Calculated properties

DD-r2SCAN predicts that interstitial hydrogen in hexagonal La2O3 (overall spin moment 1 μB when the defect charge is 0, 0 μB when it is -1, metastable arrangement when it is 0) (remark: one charge is never the lowest (negative U)) has a transition level above valence band (0/-1) of 2.22 eV and a transition level below conduction band (0/-1) of 3.81 eV.
HSE06 on r2SCAN geometries gives a Zn atom (bonded to 4 O and 1 H; to 4 O without the defect; 2.02 Å from the defect) at interstitial H (charge -1; as H on metal; nearest metals In at 1.8 Å, Zn at 2.0 Å, In at 2.2 Å, In at 2.7 Å and Zn at 2.8 Å) in amorphous-phase InGaZnO4 (remark: such values missed their lab check; a learned potential made the glass; usually not the lowest form at this charge) a quadrupole coupling C_Q of ⁶⁷Zn of 24.4 MHz.
ωB97M-V//ωB97X-D3(BJ) predicts that the gas-phase dissociative electron attachment e⁻ + WCl5(SH) → WCl4(SH) + Cl⁻ (remark: not checked against measurements; far from the other functionals) has a thermochemical threshold energy at 0 K of -2.01 eV.
DFT-r2SCAN gives an O atom (bonded to 1 Ga and 2 Zn; 2.76 Å from the defect) at interstitial H (charge -1; as a hydroxyl; nearest metals Zn at 2.3 Å, Ga at 2.4 Å, Zn at 2.9 Å, In at 2.9 Å and Ga at 3.0 Å) in amorphous InGaZnO_x (In/Ga/Zn molar ratio 1/2/1) (remark: such values missed their lab check; a learned potential made the glass; metals trap two of the electrons, and in HSE06 such forms are almost never as stable as charge +1; includes a lasting rearrangement of the glass) a quadrupole coupling C_Q of ¹⁷O of 4.37 MHz and a field-gradient asymmetry η of 0.88.